Formula; Symmetry; System; Functional; Remark; Result; observed
MnNiZn2 (110) surface; P4/mmm; 5.6 Å film; DFT (LDA); -; "average nearest-neighbour interatomic distance 2.428 angstrom; height difference between the highest and lowest nuclei in the film 3.842 angstrom; separation of the closest pair of atoms 2.363 angstrom"; -
ZnIn2S4 (indium zinc sulfide); P63mc; point defect Cu_Zn, 1 in 6; r²SCAN+D3(BJ); -; substitution energy E_sub 1.97 eV; -
In2C3N6; R-3c; -; HSE06@PBE; -; calculated energy gap 3.32 eV; -
wurtzite zinc telluride (11-20) surface; -; 8.5 Å film; r²SCAN+D3(BJ); -; E_vac − E_VBM 5.59 eV; ZnTe (F-43m): ionisation energy = 5.79 eV
In3Al2GaS3Se3; -; sheet; PBE0@PBE; doubtful; electron affinity (EA) 2.98 eV; -
TiNiGe (100) surface; Pnma; 9.3 Å film; PET-MAD-S 1.6 (machine-learned potential); -; surface energy σ 2.40 J/m2; -
CsHgF3; P4/mmm; point defect H_i^0, under +2% of biaxial strain in the (001) plane, 30-atom cell; DFT-PBE; doubtful; maximum atom-resolved spin moment 0.695 μB; -
MnNiTiO4; Imma; -; SevenNet-0 (machine-learned potential); not the ground state; average volume per atom 11.3 Å³ per atom; -
BaSrCuWO6; I-4; -; DFT-PBE; -; net spin moment 0.09 Bohr magnetons per atom; -
TiTaSi2 (100) surface; Immm; 5.4 Å film; DFT-PBEsol; doubtful: it includes the strain energy of another functional's geometry; surface energy σ 2.32 J/m2; -
K4Na2Al2As3P; Cm; -; DFT-PBE; -; "average electronic part of the relative permittivity 6.517; static refractive index n(0) averaged over directions 2.553"; -
CuPt; P4/mmm; -; DFT-PBE; -; "unscreened plasma energy averaged over polarisation directions 6.539 eV; intraband plasma frequency ω_p (E ∥ ab) 6.798 eV; intraband plasma energy for polarisation parallel to the c axis 5.989 eV; direction-averaged ρλ 6.964 10⁻¹⁶ Ω m²; resistivity–mean free path product in the basal plane 6.176 10⁻¹⁶ Ω m²; ρ_0λ along c 9.349 10⁻¹⁶ Ω m²"; -